First-principles data

DFT (r2SCAN) gives an interstitial Al atom in orthorhombic Fe$_{7}$Ni$_{5}$ in Cmmm (remark: with one Fe atom pushed out of its site, with the framework broken) a binding energy E$_{b}$ of one inserted Al atom of -2.52 eV.

r²SCAN+rVV10 predicts that Sc2AsSe in P63/mmc has a volume of 20.4 Å3/atom.

hybrid DFT (HSE06) predicts that triclinic ordered Hf$_{0.75}$Zr$_{0.25}$O$_{2}$ in P$\bar{1}$ has an electronic dielectric constant of 4.33, a frequency of the lowest Γ-point optical mode of 88 cm⁻¹ and a highest zone-centre phonon wavenumber with the longitudinal-optical (LO) correction of 811 cm⁻¹.

DFT (r2SCAN) predicts that tetragonal Ta$_{3}$W$_{4}$ (112) in I4/mmm has a work function of 4.36 eV.